DFT results

crystal, space group, theory, result
NaH4F5, I41/a, r2SCAN+SOC, valence spin splitting 0.00 meV; valence spin splitting coefficient α 0.00 eV Å; conduction spin splitting 0.00 meV; conduction spin splitting coefficient α 0.00 eV Å
C17H16O3S, P-1, r2SCAN+SOC, valence spin splitting 0.00 meV; valence spin splitting coefficient α 0.00 eV Å; conduction spin splitting 0.00 meV; conduction spin splitting coefficient α 0.00 eV Å
Pb6Sb2O13, "Imm2, No. 44", r2SCAN+SOC, valence spin splitting 1 meV; conduction spin splitting 0.00 meV
KRe2O4F7, "P2/c, No. 13", r2SCAN+SOC, valence spin splitting 0.00 meV; valence spin splitting coefficient α 0.00 eV Å; conduction spin splitting 0.00 meV; conduction spin splitting coefficient α 0.00 eV Å
CaI2·2H2O, C2/m, r2SCAN+SOC, valence spin splitting 0.00 meV; valence spin splitting coefficient α 0.00 eV Å; conduction spin splitting 0.00 meV; conduction spin splitting coefficient α 0.00 eV Å
LiSrP3O9, "P-1, No. 2", r2SCAN+SOC, valence spin splitting 0.00 meV; valence spin splitting coefficient α 0.00 eV Å; conduction spin splitting 0.00 meV; conduction spin splitting coefficient α 0.00 eV Å
CaSb2Te4, "R-3m, No. 166", r2SCAN+SOC, valence spin splitting 0.00 meV; valence spin splitting coefficient α 0.00 eV Å; conduction spin splitting 0.00 meV; conduction spin splitting coefficient α 0.00 eV Å
CsAgO, I4/mmm, r2SCAN+SOC, valence spin splitting 0.00 meV; valence spin splitting coefficient α 0.00 eV Å; conduction spin splitting 0.00 meV; conduction spin splitting coefficient α 0.00 eV Å
cesium gold sulfide CsAuS, "Cmcm, No. 63", r2SCAN+SOC, valence spin splitting 0.00 meV; valence spin splitting coefficient α 0.00 eV Å; conduction spin splitting 0.00 meV; conduction spin splitting coefficient α 0.00 eV Å
Rb2Al2Si3O10, "Fdd2, No. 43", r2SCAN+SOC, valence spin splitting 0.00 meV; conduction spin splitting 0.00 meV
Ba2SiSe5, "Cm, No. 8", r2SCAN+SOC, valence spin splitting 62 meV; conduction spin splitting 22 meV
C13H16ClN3O2S, P-1, r2SCAN+SOC, valence spin splitting 0.00 meV; valence spin splitting coefficient α 0.00 eV Å; conduction spin splitting 0.00 meV; conduction spin splitting coefficient α 0.00 eV Å
parafransoletite (Ca3Be2(HPO4)2(PO4)2·4H2O), -, r2SCAN+SOC, valence spin splitting 0.00 meV; valence spin splitting coefficient α 0.00 eV Å; conduction spin splitting 0.00 meV; conduction spin splitting coefficient α 0.00 eV Å
radium cerium sulfide Ra2CeS4, "Pbam, No. 55", r2SCAN+SOC, valence spin splitting 0.00 meV; valence spin splitting coefficient α 0.00 eV Å; conduction spin splitting 0.00 meV; conduction spin splitting coefficient α 0.00 eV Å
Ca5Al2Si3O14, "C2/c, No. 15", r2SCAN+SOC, valence spin splitting 0.00 meV; valence spin splitting coefficient α 0.00 eV Å; conduction spin splitting 0.00 meV; conduction spin splitting coefficient α 0.00 eV Å
rubidium silver beryllium fluoride Rb3AgBe2F8, "P-3m1, No. 164", r2SCAN+SOC, valence spin splitting 0.00 meV; valence spin splitting coefficient α 0.00 eV Å; conduction spin splitting 0.00 meV; conduction spin splitting coefficient α 0.00 eV Å